Simulation summary

Q: What does Boltzmann equation in r²SCAN give for monoclinic Co2 N1 Zr8 in C2/m (temperature: 300)?
A: The mean width of the phonons, as a share of their frequency, at 300 K by the Boltzmann equation in r2SCAN is 0.77 % and the share of the lattice thermal conductivity that is tunnelling between modes at 300 K by the Boltzmann equation in r2SCAN is 2.62 %.

Task: estimate the Boltzmann equation in r²SCAN result for monoclinic Co1 Ni1 S4 in P2$_1$/c (temperature: 300).
Answer: mean width of the phonons, as a share of their frequency, at 300 K by the Boltzmann equation in r2SCAN 0.78 % and share of the lattice thermal conductivity that is tunnelling between modes at 300 K by the Boltzmann equation in r2SCAN 2.15 %